{"formula": "tetragonal Pb4AuAgCa2", "sg": "P-4m2", "xc": "DFT (LDA)", "N(E) within ~0.4 eV of EF [states/eV per atom]": 0.475}
{"formula": "monoclinic Sn4CuAu2", "sg": "C2/m", "case": "neutral Sn self-interstitial, 28-atom simulation cell", "xc": "SG4", "N(E) within ~0.4 eV of EF [states/eV per atom]": 0.386}
{"formula": "tetragonal RhRuBaP2", "sg": "I-4m2", "case": "neutral missing Ru atom, 25-atom simulation cell", "xc": "DFT-r2SCAN", "N(E) within ~0.4 eV of EF [states/eV per atom]": 0.399}
{"formula": "ScTe", "sg": "P63/mmc", "case": "Sn substituting for Sc, 6.25% Sn", "xc": "DFT-HSE06", "N(E) within ~0.4 eV of EF [states/eV per atom]": 0.458}
{"formula": "CuInSn", "sg": "P4/nmm", "case": "neutral Cu-on-In antisite, 24-atom cell", "xc": "DFT-r2SCAN", "N(E) within ~0.4 eV of EF [states/eV per atom]": 0.362}
{"formula": "monoclinic AlAg2La8", "sg": "C2/m", "xc": "optB86b-vdW", "N(E) within ~0.4 eV of EF [states/eV per atom]": 1.165}
{"formula": "monoclinic ordered Ta0.2Nb0.8N", "sg": "Cm", "case": "substitutional O impurity at the N site (site 4 of 5), with 20% oxygen", "xc": "r2SCAN+rVV10", "N(E) within ~0.4 eV of EF [states/eV per atom]": 0.313}
{"formula": "A15 Ta3Au", "sg": "Pm-3n", "case": "Sn substituting for Au, 1 in 16", "xc": "SOGGA11", "N(E) within ~0.4 eV of EF [states/eV per atom]": 1.064}